{"compound": "amorphous Pd80Si20", "system": "without spin, neighbours within 0.45 Å of the summed covalent radii", "method": "r2SCAN", "remark": "a learned potential made the glass", "mean number of Pd neighbours of Pd": 9.67, "mean number of Si nearest neighbours per Pd atom": 2.11, "mean number of Pd nearest neighbours per Si atom": 8.45}